Simulation summary

Q: What does HSE06-D3//r2SCAN+rVV10 give for W(NtBu)2(NMe2)2 adsorbed on Si(100)-(2×1), with one H on each dimer atom (coverage 0.42 per nm², intact) (remark: not checked against measurements)?
A: The adsorption energy (negative if bound) is -0.86 eV.

Q: What does optB88-vdW//r2SCAN+rVV10 give for the reaction Si(nBu)(OH)3 → C4H11O3Si* + H* (by O-H scission; Si(nBu)(OH)3 = butyltrihydroxysilane) on pristine Mo(110) (1.12 nm² cell) (remark: not checked against measurements)?
A: The reaction energy (from the separated reactants to the adsorbed products, with the surface annealed) is -3.26 eV.

Task: estimate the r2SCAN+rVV10 result for a cluster of 6 Mo atoms on the bare RuO2(110) surface (lowest form found, unreacted with the surface) (remark: this method missed its lab check; a much lower form may have been missed; a larger cell may hold a lower, longer shape; rests on an intact structure that is metastable against reacting with the surface; the slab's magnetism may be an artefact; the heaped form may be barely stable, or a saddle).
Answer: energy to split into adsorbed clusters of 4 and 2 atoms 0.08 eV

Task: estimate the r²SCAN result for interstitial Mo in zinc-blende CdS [F-43m] (remark: the spin is unsure; a lower state may be missing).
Answer: local moment on the Mo atom (charge +2, in its PAW sphere) 3.12 μB and local moment on the Mo atom (charge +1, in its PAW sphere) 3.50 μB

Task: estimate the ωB97M-V/SMD//B3LYP-D4 with no outer waters result for [Zr(C2H5O7P2)(OH)(H2O)4] dissolved in water (dodecahedral, singlet, ligand bound by 3 phosphoryl O, protonated at alcohol O and phosphoryl O; ligand, in any protonation state: 1-hydroxyethane-1,1-diphosphonate).
Answer: HOMO energy -9.632 eV, LUMO energy (may be a diffuse state) 0.539 eV, continuum solvation energy -305.8 kJ/mol and dipole moment 20.74 D

Task: estimate the transition-state theory on ωB97M-V//r2SCAN+rVV10 result for the reaction [CH3O3S]* + Ru(EtCp)2 → EtCp* + [CH3O3S]Ru(EtCp) (Ru(EtCp)2 = bis(ethylcyclopentadienyl)ruthenium) at a full inhibitor layer of methanesulfonic acid (bound by MeSO3H + NH2* → CH3SO3* + NH3; 3.4 per nm²), less one molecule per cell, on NH2/NH-terminated amorphous Si3N4 (4.3 NH2/nm², 4.3 NH/nm²) (1.16 nm² cell, gas at 10 Pa) (remark: not checked against measurements; from a constrained structure, not a true saddle; its edge-sharing tetrahedra may be unusually reactive; one patch of a glass that a learned potential made; the final products' energy is unknown; the slab has a lower form; with estimated vibrations).
Answer: log10 of the net rate per site in s⁻¹, ignoring competing reactions (150 °C) -54.8, log10 of the net rate per site in s⁻¹, ignoring competing reactions (250 °C) -44.6 and log10 of the net rate per site in s⁻¹, ignoring competing reactions (350 °C) -37.6

Q: What does PBEsol on r2SCAN+rVV10 geometries give for a rutile TiO2 supercell (16 formula units) containing 1 oxygen vacancy and 2 Er substituting for Ti (lowest arrangement found, stress-free, space group P1, the ideal rutile cell's axes a ≤ b) (remark: this method missed its lab check; the rutile cell can't hold a distortion that may lower it)?
A: The optical permittivity along a is 6.27, the optical permittivity along b is 6.21 and the optical permittivity along c is 7.16.

Task: estimate the r²SCAN result for antipolar orthorhombic (Pbca) Hf0.5Zr0.5O2 with Al on 6.25% of the cation sites and compensating vacancies on 1.56% of the O sites (clamped to the polar phase's (111) plane at +1% biaxial strain, in its own lowest orientation, one quasi-random Hf15Zr15Al2O63 cell) (remark: not checked against measurements).
Answer: energy relative to the polar Pca21 film 5.6 meV per formula unit

Task: estimate the PBE0-D3(BJ)//ωB97X-D3(BJ) result for gaseous MoCpBr2⁻ (triplet, anion of: dibromo(cyclopentadienyl)molybdenum) (remark: the singlet is spin-contaminated, so the true gap may differ much).
Answer: electronic energy of the singlet relative to the triplet 0.32 eV

Task: estimate the ωB97M-V/C-PCM//B3LYP-D4 result for the aqueous oxidation of the Ge-Si bond of GeH(GeH3)(SiH3)-SiH3 (a cluster model of SiGe) by HO2⁻ (3 further explicit waters, etchant at 1 mol/L, multistep oxidation) (remark: this method missed its lab check; no saddle was found, so a constrained structure stands in for it).
Answer: Gibbs energy of the second transition state relative to the separated reactants (Ge-Si breaks, 25 °C) -2.7 kJ/mol

Task: estimate the ωB97X-D3(BJ) result for gaseous MoHBr3.
Answer: dipole moment 0.32 D

Task: estimate the r²SCAN result for tungsten replacing silicon (W_Si) in 4H-silicon carbide [No. 186] (on the quasi-cubic site of Si, net spin 0 μB at charge +2 and 1 μB at charge +1) (remark: from an extrapolated curve; such barriers missed their lab check, and real ones can be far lower).
Answer: classical capture barrier from the configuration-coordinate curves (electron capture at charge +2) 2.07 eV

Task: estimate the ωB97M-V without VV10//ωB97X-D3(BJ) result for gaseous SnCl4(SMe2) (name: tetrachloro(dimethyl sulfide)tin).
Answer: dipole moment 6.26 D

Q: What does HISS + transition-state theory with a kT/h prefactor give for an N dangling bond (backed by three Si) near the interface of Si3N4 on Si(111) (5.2 Å into the amorphous Si3N4 from interface 1, total charge 0, reaction: N• + H2 → N-H + H) (remark: one path at one site in one model; not checked against measurements)?
A: The log10 of the zero-point-corrected reverse rate per second (at 125 °C) is 6.1 and the log10 of the zero-point-corrected reverse rate per second (at 400 °C) is 9.1.

Q: What does RPBE//rev-vdW-DF2 give for the reaction AlBr3* → AlBr2* + Br* on W(110) (remark: this method puts whole depositions too far uphill; a pose with a barely broken bond is lower; a bond is so stretched that an adsorbate may be little more than its pieces)?
A: The reaction energy (each species adsorbed separately) is -0.78 eV.

Task: estimate the HSE06-D3//r2SCAN+rVV10 result for AlCl3 adsorbed on GaN(10-10), with one F on each top Ga and one H on each top N (coverage 1.01 per nm², reacted: split into AlFCl2 (with F from the surface, on F) and Cl (on Ga), 1 Al-Cl bond opened) (remark: not checked against measurements; counts from the monomer, though the vapour can be largely dimers; other products may be lower).
Answer: reactive adsorption energy from the gas (negative if exothermic) -2.42 eV

Task: estimate the r2SCAN with semicore states result for a Zn atom (bonded to 4 O at 1.87 to 2.08 Å) in amorphous InGaZnO4 (cooled at 3 K/ps) (defect-free, quenched sample 5) (remark: such values missed their lab check; a learned potential made the glass).
Answer: quadrupole coupling C_Q of ⁶⁷Zn -27.8 MHz

Task: estimate the r2SCAN+rVV10//rev-vdW-DF2 result for HCl adsorbed on the (111) face of NiSi terminated by both nickel and silicon and already bearing 2.6 silicon adatoms per square nanometer (1.16 nm² cell) (remark: the same calculation in rev-vdW-DF2 missed its lab check on clean surfaces).
Answer: adsorption energy (negative if bound) -0.25 eV and change in adsorption energy from the clean surface (positive if weaker) 0.04 eV

Q: What does LC-ωPBE-D3(BJ)/SMD//B3LYP-D4 give for the aqueous cleavage of the Ge-O bond of Ge(OH)F2-OGe(OH)3 (a cluster model of GeO2) by HCl (3 further explicit waters, etchant at 1 mol/L, its parts already together, associative path) (remark: this method missed its lab check)?
A: The Gibbs energy barrier at 25 °C (largest rise from the reactants or any minimum reached first) is 27.2 kJ/mol and the log10 of the Eyring rate per bond in s⁻¹ (25 °C, 1 mol/L of preassociated etchant) is 8.0.

Task: estimate the LDA result for polar orthorhombic (Pca21) HfO2 (stress-free, lowest unconstrained path found for polarization reversal in 32 formula units) (remark: not checked against measurements).
Answer: switching barrier 59.7 meV per formula unit

Q: What does r2SCAN+rVV10//rev-vdW-DF2 give for the reaction 2 Ni(CH2CHCH2)2(g) + 3 Al(CH3)3(g) → Ni2Al3(s) + 21/2 C2H2(g) + 13 H2(g) (remark: this method missed its lab check, putting depositions too far uphill)?
A: The electronic reaction energy is 25.73 eV, the reaction free energy with each gas at 1 bar (200 °C) is 11.83 eV, the reaction free energy with each gas at 1 bar (300 °C) is 9.53 eV and the reaction free energy with each gas at 1 bar (400 °C) is 7.20 eV.

Q: What does HSE06 on r2SCAN+rVV10 geometries give for tetragonal (P42/nmc) HfO2 with Al on 6.25% of the cation sites and Nb on 6.25% of the cation sites (clamped to the polar phase's (001) plane at 0% biaxial strain, in its own lowest orientation, one quasi-random Hf28Al2Nb2O64 cell) (remark: not checked against measurements; the tetragonal cell is distorted, and is tetragonal only on average)?
A: The calculated band gap (counting any defect levels) is 4.8 eV.

Task: estimate the B2GP-PLYP-D3(BJ)//ωB97X-D3(BJ) result for the gas-phase dissociative electron attachment e⁻ + SnCl4(NCMe) → SnCl3(NCMe) + Cl⁻ (NCMe: acetonitrile) (remark: not checked against measurements).
Answer: thermochemical threshold energy at 0 K -0.10 eV

Task: estimate the r2SCAN with HSE06 band edges result for an aluminum interstitial (Al_i) in sinoite (disilicon dinitride oxide) (in the growth that favours it most, with chemical potentials relative to the elements of -1.27 eV for Al) (remark: a lower state may be missing; the guest may have taken a host atom's site; not checked against measurements).
Answer: formation energy with Fermi level at valence band top (charge 0) 5.79 eV and formation energy with Fermi level at valence band top (charge -1) 10.40 eV